Crystal & Space group & Method & Magnetic moment per atom [μB/atom] \\
\hline
CsCuCdSb$_{4}$ & I$\bar{4}$m2 & r2SCAN+rVV10 & 0.0 \\
CaGe & Cmcm & DFT (r2SCAN) & 0.0 \\
CsHgSb & P$\bar{6}$m2 & r2SCAN+rVV10 & 0.0 \\
K2O & Pnma & r2SCAN+rVV10 & 0.0 \\
Tl$_{4}$SnS$_{3}$ & I4/mcm & r2SCAN+rVV10 & 0.0 \\
Na$_{4}$AuBi$_{5}$ & P4/mmm & r2SCAN+rVV10 & 0.0 \\
CsAuI$_{2}$Br & I4/mmm & r2SCAN+rVV10 & 0.0 \\
LiAl$_{3}$ & P6$_{3}$/mmc & DFT (r2SCAN) & 0.0 \\
TaSeS & P63mc & DFT-LDA & 0.0 \\
ScC & Immm & DFT (r2SCAN) & 0.0 \\
SbOI & P4/nmm & r2SCAN+D4 & 0.0 \\
Li$_{2}$NbSbO$_{6}$ & P$\bar{1}$ & DFT (r2SCAN) & 0.0 \\
Mg$_{7}$Mo$_{5}$Rh$_{8}$ & P4/mmm & DFT (r2SCAN) & 0.0 \\
AgBi$_{2}$S$_{3}$Br & P2$_{1}$/m & r2SCAN+rVV10 & 0.0 \\
Li$_{2}$SrSb$_{2}$ & I4/mmm & DFT (r2SCAN) & 0.0 \\
MgI$_{2}$O$_{4}$F$_{4}$ & C2/m & DFT (r2SCAN) & 0.0 \\